DFT results

We ran r2SCAN+rVV10 on Cs2Ge2O3 (I213) and found that its net magnetic moment μ is 0.0 μ_B/atom.
We ran r2SCAN, of the electrons alone, at long wavelengths on Cu3In2AlO6 (C2/m) and found that its refractive index anisotropy (Δn) is 0.240 and its real part of the refractive index is 2.249.
We ran r2SCAN+rVV10 on Bi2SbTe (R-3m) and found that its rigidity modulus is 11 GPa and its E is 32 GPa.
When V2Mo3H (I-4m2) is calculated with DFT-r2SCAN, the theoretical VBM–CBM gap is 0.0 eV.